Calculations on a F-for-O substitution in monoclinic hafnium(IV) oxide (space group P2_1/c) (on the O site with 3 Hf neighbours at a mean 2.08 Å, net spin 0 μB at charge +1 and 1 μB at charge 0) with hybrid DFT (HSE06) (remark: the host also self-traps holes; such energies were too low in their lab check) yield a vertical photoluminescence energy for hole capture at charge 0 of 4.52 eV.
Calculations on Ta at a substitutional site in elemental silicon-I (net spin 1 μB at charge 0 and 2 μB at charge -1) with DD-r2SCAN (remark: such values missed their lab check) yield a vertical emission energy for radiative capture of an electron by the defect in charge state 0 of 0.39 eV, a vertical photoionisation energy for electron release from charge state -1 of 0.46 eV, a vertical photoluminescence energy for hole capture at charge -1 of 0.69 eV and a vertical absorption energy for exciting a valence band electron to the defect at charge 0 of 0.76 eV.
Calculations on a S-for-Si substitution in 4H-carborundum (on the quasi-cubic site of Si, net spin 1 μB at charge +1 and 0 μB at charge 0) with DFT (r2SCAN) (remark: the same atoms are lower as another defect; such energies were too low in their lab check) yield a vertical emission energy for radiative capture of an electron by the defect in charge state +1 of 0.39 eV, a vertical photoionisation energy for electron release from charge state 0 of 1.16 eV, a vertical photoluminescence energy for hole capture at charge 0 of 1.44 eV and a vertical absorption energy for exciting a valence band electron to the defect at charge +1 of 2.22 eV.
With HISS, we obtain for interstitial Fe in beta-trisilicon tetranitride (space group P6_3/m) (net spin 2 μB at charge 0 and 3 μB at charge -1, in a metastable form at charge 0) (remark: a lower electronic state was found; such values missed their lab check) a vertical emission energy for radiative capture of an electron by the defect in charge state 0 of 2.42 eV, a vertical photoionisation energy for electron release from charge state -1 of 4.44 eV, a vertical photoluminescence energy for hole capture at charge -1 of 2.18 eV and a vertical absorption energy for exciting a valence band electron to the defect at charge 0 of 4.20 eV.
With DFT (r2SCAN), we obtain for a F-for-N substitution paired with a vacancy on the Ga sublattice in hexagonal gallium mononitride (net spin 2 μB at charge +1 and 1 μB at charge 0) (remark: the spin is unsure; such energies were too low in their lab check) a vertical emission energy for radiative capture of an electron by the defect in charge state +1 of 1.34 eV, a vertical photoionisation energy for electron release from charge state 0 of 2.08 eV, a vertical photoluminescence energy for hole capture at charge 0 of 0.29 eV and a vertical absorption energy for exciting a valence band electron to the defect at charge +1 of 1.02 eV.
Calculations on a Mg-for-Si substitution paired with interstitial H in quartz (silicon(IV) oxide) (space group P3_221) (net spin 1 μB at charge +2 and 0 μB at charge +1) with DFT (r2SCAN) (remark: it has rearranged away from the named sites; the same atoms are lower as another defect; one charge would lose its carrier to a band; such energies were too low in their lab check) yield a vertical emission energy for radiative capture of an electron by the defect in charge state +2 of 5.57 eV and a vertical absorption energy for exciting a valence band electron to the defect at charge +2 of 1.03 eV.